DFT results

| Crystal | Space group | Method | Result |
|---|---|---|---|
| LiAgH2F8 | P-1, No. 2 | r2SCAN+rVV10 | electric field gradient Vzz at Li -0.097 ×10²¹ V/m²; asymmetry parameter of the electric field gradient at Li 0.28; Li quadrupolar coupling magnitude 0.094 MHz; highest Li NQR frequency 0.048 MHz; electric field gradient Vzz at Ag -1.72 ×10²¹ V/m²; asymmetry parameter of the electric field gradient at Ag 0.86 |
| Rb2SbOF5 | I4mm, No. 107 | r²SCAN | me* 0.78 m_e |